Calculated properties

NbSi7C8 (space group P3m1) / DFT (PBE) (remark: doubtful: it includes the strain energy of another functional's geometry) / formation energy -0.16 eV per atom